hybrid DFT (HSE06) gives a (110) slab of AlGaCo2 (Fm-3m) (10.0 Å thick film) a theoretical band gap of 0.0 eV.

HSEsol predicts that a (11-20) slab of InCuAgPd2 (R3m) (8.7 Å thick film) has a theoretical band gap of 0.0 eV.

PBEsol+D3(BJ) gives a neutral In-on-Al antisite in AlGaIn2P4 (Pc) (32 atoms/cell) a theoretical widest gap near the Fermi level of 1.188 eV and a theoretical gap between filled and empty levels of 1.188 eV. In the lab, undoped Al0.25Ga0.25In0.5P (alloy, F-43m) shows a band gap of 2.25 eV (disordered alloy, at direct-indirect crossover composition).

hybrid DFT (HSE06) predicts that Sc2Ni2Si (C2/c) (remark: doubtful: it includes the strain energy of another functional's geometry) has a formation energy of -0.8 eV per atom.

r2SCAN+D3(BJ)-ATM predicts that Ag5CuTi4 (Amm2) (remark: doubtful: it includes the strain energy of another functional's geometry) has a formation energy of 0.1 eV per atom.

MVS predicts that Se substituting for Al in 2H-AlCuO2 (P6_3/mmc) (1 of 8 replaced) has a net spin moment of the cell of 1.003 μB and a largest spin moment on one atom of 0.428 μB.

MS2 gives Zn substituting for Al in CuInAl (Ima2) (25% Zn) a density of states within about 0.4 eV of the Fermi level of 0.324 states/eV per atom.

DFT (r2SCAN) gives V4WIr5 (P4/mmm) a lattice constant a of 2.743 Å, a lattice constant c of 18.46 Å, a density of 16.13 g/cm³, a mean distance to the nearest neighbour of 2.666 Å and a shortest distance between two atoms of 2.654 Å.

DFT (PBEsol) predicts that FeNb2Ta3 (Cmmm) has a bulk modulus of 207 GPa.

r2SCAN+SOC predicts that shandite-type In2Ni3Se2 has a density of states within about 0.4 eV of the Fermi level of 0.473 states/eV per atom.

PET-OMAD-S (machine-learned potential) predicts that Al4HgZnPt10 (Immm) has a transverse speed of sound in a polycrystal of 2.170 km/s and an elastic Debye temperature of 295.7 K.

HSE06+D3(BJ) predicts that a neutral Se vacancy (site 3 of 6) in ZrTiSe3Te (Pm) (24-atom cell) has a density of states within about 0.4 eV of the Fermi level of 0.326 states/eV per atom.

DFT (r2SCAN) gives the neutral Pd vacancy (site 3 of 4) in Pd9Zr2Ca (P4/mmm) (24-atom cell, chemical potentials of the pure elements) a formation energy of 2.1 eV.

r2SCAN+SOC predicts that a (100) slab of IrHf2Si2 (P4/mbm) (6.2 Å thick film) has a density of states within about 0.2 eV of the Fermi level of 0.606 states/eV per atom.

DFT (PBEsol) gives Ru substituting for Ge in Zr3GeO8 (I-42m) (1 in 4) a substitution energy of 4.2 eV.

DFT (PBEsol) gives the neutral O vacancy (site 2 of 3) in Ni2MgO4 (C2/m) (28 atoms/cell) a density of states within about 0.4 eV of the Fermi level of 0.425 states/eV per atom, a spin polarisation near the Fermi level of 50.55 %, a net spin moment of the cell of 7.571 μB and a largest spin moment on one atom of 1.222 μB.

MACE-MPA-0 (machine-learned potential) predicts that VTi2WO8 (Cmmm) (remark: not the ground state) has a shear modulus (Hill average) of 75.61 GPa, a Young's modulus (Hill average) of 199.9 GPa, a Poisson's ratio (Hill average) of 0.322, a longitudinal speed of sound in a polycrystal of 7.109 km/s, a transverse speed of sound in a polycrystal of 3.644 km/s and an elastic Debye temperature of 544.1 K.

DFT (PBEsol) gives a neutral O vacancy (site 1 of 2) in Sr2MnAsO6 (I4/m) (40-atom cell) a theoretical gap between filled and empty levels of 0.000 eV.

v2-sregTM predicts that a neutral Al-on-Nb antisite (site 1 of 2) in AlNb4C2P (P-6m2) (32 atoms/cell) has a density of states within about 0.4 eV of the Fermi level of 0.386 states/eV per atom.

DFT (r2SCAN) predicts that S substituting for Br (site 2 of 2) in Pb4AsSbBr2 (P2/m) (1 of 8 replaced) has a lattice constant a of 7.746 Å, a lattice constant b of 4.458 Å, a lattice constant c of 7.835 Å, a mean distance from the doped site to its 6 nearest neighbours of 3.064 Å and a change in volume per atom of -1.875 %.

hybrid DFT (HSE06) predicts that a (10-10) slab of Pd6SiSb2 (P-62m) (12.1 Å thick film) (remark: doubtful: it includes the strain energy of another functional's geometry) has a surface energy of 0.8 J/m².

HISS gives Zr13V2Ni12Al3 (P1) (close pair) a density of states within about 0.4 eV of the Fermi level of 0.493 states/eV per atom, a spin polarisation near the Fermi level of -2.72 %, a net spin moment of the cell of 4.198 μB and a largest spin moment on one atom of 2.645 μB.

hybrid DFT (HSE06) gives a thin film exposing the (100) face of Au2K2Cs (ca. 10 Å thick, in the ordered crystal's own setting, outermost K sites occupied by Na) a theoretical band gap of 0.0 eV.

DFT (PBEsol) predicts that a (11-20) slab of Ga2Zn2MgBa (P-3m1) (6.6 Å thick film) has a density of states within about 0.2 eV of the Fermi level of 0.386 states/eV per atom.